Simulation summary

LiScS₂ (space group R3̄m) | r²SCAN | net moment 0.00 μB/atom